DFT results

With BEEF-vdW, we obtain for ZnCdHgO3 (C2/m) (remark: doubtful: the cell and its end members may not have kept one structure) an enthalpy of mixing ΔH_mix from the R-3m end members Cd2HgO3 and Zn2HgO3 of 28.14 meV/atom.